compound, case, method, remark, smallest bonded Rh–Rh distance [Å], Rh-Rh bond length (max) [Å], Rh–C(ads) bond length [Å], Rh–Co(ads) bond length [Å]
clean Rh(111), "surface Rh atom (bonded to 9 Rh, and to C and Co of the adsorbate; 0.2 Å above the adsorbate-free surface's top heavy atom; one of 2 alike) beside intact adsorbed CoCp2, adsorbed at an areal density of 1.01/nm²", r2SCAN+rVV10, "partly dissociated, with a bond stretched by over 18%; includes a rearrangement of the slab", 2.64, 2.80, 2.23, 2.54